Computed values

1. clean rutile TiO2 (110) surface, ordered monolayer of the thiol C11H25NS (R-SH → RS* + H*, R = 11-aminoundecyl, H* on a surface anion), areal density 5.23 nm⁻², 2-molecule supercell: rev-vdW-DF2 (remark: this kind of calculation missed its lab check; sensitive to the slab's thickness; such tilts were far too large; not every molecule is bonded to the surface; protons moved, so the layer isn't quite the equation's product) mean θ_tilt (tail axis to surface normal) 27.5 °
2. In-Ga-Zn oxide (amorphous, 1:2:1 metal atomic ratio), O atom (bonded to 1 In, 1 Ga and 1 Zn; 3.22 Å from the defect) at an O vacancy holding one H (charge -1; as H on metal; the missing O was bonded to 1 In and 2 Ga; nearest metals Ga at 1.9 Å, Ga at 1.9 Å, Zn at 3.0 Å, Ga at 3.1 Å and Ga at 3.2 Å): HSE06 on r2SCAN geometries (remark: such values missed their lab check; a learned potential made the glass; it may ionize in a larger cell; metals trap two of the electrons, and in HSE06 such forms are almost never as stable as charge +1; includes a lasting rearrangement of the glass) nuclear quadrupole coupling constant C_Q of ¹⁷O 6.52 MHz
3. cubic Sc2O3, interstitial chlorine diffusion, path: the lowest for long-range travel, charge +1: PBEsol (remark: a rival form or path lies close; not checked against measurements) volume of migration, defined as +∂E_m/∂p -4.3 Å^3, strain derivative of the migration barrier for biaxial strain in the (001) plane (tensile positive), minimum over orientations -31 meV/%, biaxial strain sensitivity of the activation energy for migration, (001) plane, tension positive, signed maximum over orientations 169 meV/%, (∂E_m/∂ε)_min over orientations, uniaxial stress along [110], tension positive -122 meV/%, highest change in migration barrier per unit tensile strain over all orientations, uniaxial stress along [110] 99 meV/%
4. amorphous indium-gallium oxide (2:1 In:Ga), O atom (bonded to 2 In and 1 Ga; 3.29 Å from the defect) at an O vacancy (charge 0; the missing O was bonded to 3 In; nearest metals In at 1.7 Å, In at 2.0 Å, In at 2.2 Å, In at 3.2 Å and In at 3.3 Å): r2SCAN (remark: such values missed their lab check; a learned potential made the glass) nuclear quadrupole coupling constant C_Q of ¹⁷O 5.33 MHz, electric-field-gradient (EFG) asymmetry η 0.40
5. Si-N bond breaking by H2O (aqueous, Si3N4 cluster model Si(NH2)2(OH)-NHSiH3), 1 extra explicit H2O, pure water, associative mechanism: r2SCAN-D4/SMD//B3LYP-D4 (remark: this method missed its lab check) relative free energy of the product complex (PC) at 25 °C, with the sum of the isolated reactants set to zero -40.6 kJ/mol
6. amorphous Ga-Zn oxide (Ga:Zn = 1:1), O atom (bonded to 1 Ga and 2 Zn; 3.58 Å from the defect) at an O vacancy (charge 0; the missing O was bonded to 2 Ga and 1 Zn; nearest metals Ga at 1.7 Å, Zn at 1.9 Å, Ga at 2.9 Å, Ga at 3.0 Å and Ga at 3.6 Å): HSE06 on r2SCAN geometries (remark: such values missed their lab check; a learned potential made the glass; includes a lasting rearrangement of the glass) nuclear quadrupole coupling constant C_Q of ¹⁷O 5.34 MHz
7. Zn_4 supported on non-terminated Ge(100) with a p(2×2) buckled-dimer structure, unreacted with the surface: rev-vdW-DF2 (remark: the same calculation in r2SCAN+rVV10 missed its lab check; may include a change of the surface itself) energy change on going from the flat-lying to the heaped or upright form 0.58 eV
8. hydroxylated (111) surface of MgO with a bridging OH coverage of 13.1 nm⁻², Si atom (in SiH2; bonded to 2 H, and to 2 O of the surface) of reacted SiH2Cl2 (split into SiH2 (on O) and 2 × Cl (with no bond to the surface)), adsorbed at an areal density of 1.09/nm²: PBEsol ΔSCF on r2SCAN+rVV10 geometries (remark: not checked against measurements; other products may be lower) binding-energy shift ΔE_B of the Si 2p3/2 level from that of Si bound to 2 H and 2 Cl in gaseous SiH2Cl2 -4.11 eV
9. Cl_i in a melt-quenched a-InGaZnO4 model, dT/dt = -270 K/ps during the quench: HISS (remark: a learned potential made the glass; not checked against measurements; a lower hop is often missed; one hop doesn't show how mobile it is) σ(E_a) over sites, lowest single hop of Cl, q = -1 0.58 eV
10. β-Si3N4(0001) with surface densities of 6.0 nm⁻² for NH2 and 6.0 nm⁻² for NH, band of the antisymmetric deformation of CH3 bonded to N (mixed with the antisymmetric deformation of CH3 bonded to C; scissor of CH2 bonded to C and N; 5 modes per cell) at the reacting site before the step N-Hf(NH2)(NEtMe)2* + NH3 → N-Hf(NH2)2(NEtMe)* + HNEtMe (earlier: Hf(NEtMe)4 binds at N-H and loses NEtMe as HNEtMe, then NH3 replaces the grafted group's NEtMe with NH2, releasing HNEtMe), 1.5 nm² surface cell: r2SCAN+rVV10 (remark: such values missed their lab check in r2SCAN+rVV10) harmonic vibrational frequency (intensity-weighted average) 1482 cm-1, ν̃_harm with H replaced by ²H 1066 cm-1
11. amorphous indium-zinc oxide (1:3 In:Zn), O atom (bonded to 2 In and 2 Zn; 3.14 Å from the defect) at an O vacancy holding one H (charge +1; as H on metal; the missing O was bonded to 2 In and 2 Zn; nearest metals Zn at 1.9 Å, Zn at 2.2 Å, In at 2.4 Å, In at 2.4 Å and Zn at 3.1 Å): r2SCAN (remark: not checked against measurements; a learned potential made the glass; without the cell's charged background, about 0.2 eV higher per unit of positive charge; with the core hole its sign may differ) initial-state contribution to the O 1s binding energy shift from the average over O atoms in the defect-free film 0.30 eV, initial-state O 1s core-level shift (CLS) from the same atom's binding energy in the pristine structure 0.13 eV
12. NbAs (I41md, tetragonal), substrate-free layer, 4.12 nm thick, parallel to the (001) plane, asymmetric slab of 28 atomic layers, Nb-terminated top surface: RPBE on rescaled r2SCAN geometries maximum magnetic moment per atomic site 1.04 μ_B, minimum local magnetic moment (negative if antiparallel to the largest) -0.03 μ_B, signed sum of atomic magnetic moments in the 28-atom cell 1.06 μ_B
13. C (Fd-3m), Be on C's site next to Ge on C's site, charge 0, atom: Be with 6 C at 1.62 to 1.97 Å and 1 Ge at 1.98 Å, part of the defect: PBEsol ΔSCF on r2SCAN geometries (remark: such values missed their lab check, which had only other elements; one k-point can split like atoms by about 0.3 eV) Be 1s core-level shift with respect to Be_C in the -2 charge state 6.10 eV
14. Ta adatom on freestanding h-BN monolayer with a B vacancy, biaxially stretched by 2%, transition-state structure for through-plane migration across the sheet: r2SCAN+rVV10 energy required to deform the sheet 1.13 eV
15. the fourth transition state in the aqueous cleavage of the Si-O bond of SiF3-OSi(OH)3 (a cluster model of SiO2) by HF2⁻, 1 further explicit water, etchant at 1 mol/L, associative path; at this point: Si-O breaks: ωB97M-V/SMD//B3LYP-D4 Wiberg index of the scissile Si–O bond to the leaving group 0.04, IAO charge on the central Si atom 2.08 e, q_IAO(leaving O) -0.93 e
16. initially bare Si(111), with adatoms and rest atoms (2×2), after adsorbing 2.0 HBr per nm², 1.53 nm² cell: HSE06//r2SCAN+rVV10 (remark: a rebuilt layer, which a real surface needn't reach; r2SCAN+rVV10 missed its lab check on level shifts) change in vacuum level on surface modification, aligned to the potential in the slab interior 0.31 eV
17. ZrSiO4 (I41/amd), P on Si's site next to a vacancy of O, charge +1, atom: O with 1 P at 1.60 Å and 2 Zr at 2.28 Å, 1.6 Å from the defect: PBEsol ΔSCF on r2SCAN geometries (remark: such values missed their lab check) O 1s core-electron binding energy shift (ΔCEBE) relative to the pristine lattice 0.59 eV
18. Si3H8_ads + F_ads → SiH3SiH2SiH2_ads + HF_ads on the Si termination of hexagonal MoSi2(10-11): harmonic transition-state theory on RPBE//rev-vdW-DF2 (remark: the surface itself rearranges) log10 of the forward rate constant in site⁻¹ s⁻¹ at 200 °C and unit coverages -6.5, log10 of the forward rate constant in site⁻¹ s⁻¹ at 300 °C and unit coverages -3.2, log10 of the forward rate constant in site⁻¹ s⁻¹ at 400 °C and unit coverages -0.9
19. SiO2 on (11-20) 4H-SiC, O vacancy with added H (charge -1; 0.8 Å into the amorphous SiO2 from the interface; nearest its centre are O at 1.2 Å, Si at 1.3 Å and H at 1.3 Å) in a stack: PBEsol on HSE06 geometries (remark: atoms' shifts narrowly missed their lab check; one small model of the interface; its carriers may lie in a trap of the stack's own; the passivant doesn't stay bonded at the defect) defect-induced initial-state C 1s core-level shift for one atom 3.8 Å from the defect center -0.21 eV, defect-induced initial-state Si 2p core-level shift for one atom 3.9 Å from the defect center -0.87 eV, defect-induced initial-state O 1s core-level shift for one atom 4.1 Å from the defect center -0.20 eV, defect-induced initial-state Si 2p core-level shift for one atom 4.1 Å from the defect center -0.43 eV, defect-induced initial-state O 1s core-level shift for one atom 4.4 Å from the defect center -0.50 eV
20. amorphous In-Ga-Zn oxide (In:Ga:Zn = 1:1:2), O atom (bonded to 1 In and 2 Ga; 2.94 Å from the defect) at an O vacancy holding two H (charge +2; as one H on metal and a hydroxyl; the missing O was bonded to 1 Ga and 2 Zn; nearest metals Ga at 1.9 Å, Zn at 2.0 Å, Zn at 2.5 Å, Ga at 3.3 Å and Zn at 3.4 Å): HSE06 on r2SCAN geometries (remark: such values missed their lab check; a learned potential made the glass) nuclear quadrupole coupling constant C_Q of ¹⁷O 6.36 MHz
21. amorphous indium-zinc oxide (1:2 In:Zn), Zn atom (bonded to 4 O at 1.98 to 2.04 Å) (the higher in coupling of 2 such), sample 7, generated by quenching, no defect introduced: r2SCAN (remark: such values missed their lab check; a learned potential made the glass) electric quadrupole interaction constant C_Q(⁶⁷Zn) -9.4 MHz, electric-field-gradient (EFG) asymmetry η 0.66
22. ZnO, point defect Rh_{Zn}, charge +1, spin 1, about C3v symmetry, nucleus: Zn with 4 O at 1.96 to 1.97 Å, 3.34 Å from the atom with the most spin, mean of 6 alike: r2SCAN on HSE06 geometries (remark: the isotropic part lacks core polarization) isotropic part of the zinc-67 hyperfine coupling 1.32 MHz, axial component (A∥ − A_iso)/2 of the ⁶⁷Zn hyperfine tensor -0.52 MHz
23. CuI (F-43m), in tension along [111], other stresses relaxed: RPBE true stress in tension at 1% strain 0.47 GPa, true stress in tension at 2.5% strain 1.19 GPa, true stress in tension at 5% strain 2.31 GPa, true stress in tension at 6.2% strain 2.80 GPa, true stress in tension at 7.5% strain 3.20 GPa, true stress in tension at 8.1% strain 3.27 GPa
24. bare Ru(0001), one impact of a neutral 25 eV Kr atom, incident along the normal, on a line that passes 0.77 Å from Ru at the top and 1.30 Å from Ru 2.0 Å below the top, slab at 0 K, at the moment of the greatest force on the projectile: RPBE on r2SCAN geometries (remark: not checked against measurements; one trajectory, not a mean) potential energy relative to the slab at rest and the projectile at infinity 13.77 eV
25. 4H-SiC, (O_{i}–Al_{Si}) defect complex, 4H polytype, charge +1, Cs symmetry, local vibrational mode: the 3rd highest of 4, mainly a stretch of Si-O, in a phonon gap: PBEsol at r2SCAN's lattice (remark: its lab check passed, but had no case like this) harmonic wavenumber 674 cm-1
26. reaction CO* → C* + O* on Si-terminated TaSi2(10-12) precovered with 5.9 O per nm², supercell area of 1.53 nm²: r2SCAN+rVV10//rev-vdW-DF2 (remark: the same calculation in rev-vdW-DF2 missed its lab check on clean surfaces' barriers; the surface itself rearranges; the barrier may be too high, as the path starts above the reactants' lowest state) activation energy from the adsorbed reactant 1.37 eV, reverse activation barrier from the separately adsorbed products 3.25 eV
27. HfO2 (Pca21), La on Hf's site next to Ta on Hf's site, charge -1, spin 1/2, about C1 symmetry, nucleus: O with 2 Hf at 2.06 to 2.16 Å, 1 Ta at 2.17 Å and 1 La at 2.89 Å, 2.17 Å from the atom with the most spin: DD-PBE0 on HSE06 geometries (remark: the electron may be partly the host's own) a_iso(¹⁷O) 1.44 MHz, A_dip(¹⁷O) (A∥ = A_iso + 2A_dip) -4.21 MHz, C_Q(¹⁷O) 1.41 MHz, atomic spin population (Voronoi partitioning) 0.048 electrons
28. m-phase HfO2 (P21/c) containing barium at 3.12% and molybdenum at 3.12% of all cations, unstressed, disorder represented by a single Hf30BaMoO64 quasirandom cell: HSE06 on r2SCAN+rVV10 geometries (remark: not checked against measurements) calculated electronic band gap (counting any defect levels) 2.53 eV
29. ordered Mg0.75Cd0.25Te (P-43m, cubic), point defect Mo_{Cd}, atomically ordered alloy, growth limit most favourable to defect formation, molybdenum and cadmium chemical potentials of -0.03 and -0.54 eV, respectively, measured from the elements: r2SCAN+rVV10 with HSE06 band edges (remark: not checked against measurements) formation energy at the VBM for charge state +2 0.80 eV, formation energy at the VBM for charge state +1 1.47 eV, formation energy at the VBM for charge state 0 3.41 eV, formation energy at the VBM for charge state -1 4.95 eV, ΔH_f (E_F = E_VBM + E_g/2) 2.85 eV
30. abstraction B(CH3)3(g) + Cl(g) → B(CH2)(CH3)2(g) + HCl(g): ωB97M-V//ωB97X-D3(BJ) Eckart tunnelling correction κ for the highest-energy TS at 100 °C 1, Eckart tunnelling correction κ for the highest-energy TS at 200 °C 1, Eckart tunnelling correction κ for the highest-energy TS at 300 °C 1, Eckart tunnelling correction κ for the highest-energy TS at 400 °C 1
31. C replacing O near the interface of an amorphous HfO2 layer on amorphous In3GaZn2O8, distance from interface 1 into the amorphous In3GaZn2O8: 2.5 Å: TASK (remark: one site in one model; one charge is only metastable; the glass itself may hold the carrier; includes a wider rearrangement of the stack; the same calculation in HSE06 missed its lab check) defect level (+1/0) above E_V of a-In3GaZn2O8 2.14 eV
32. YF3(010) with an extra YF3 formula unit, reaction Y* + 3 F* + 2 Hhfac(g) → YF(hfac)2(g) + 2 HF(g) at the added Y atom (originally bonded to 6 F), 1.66 nm² supercell: r2SCAN+rVV10 (remark: this method missed its lab check on which materials etch) energy of the overall reaction per atom removed 2.10 eV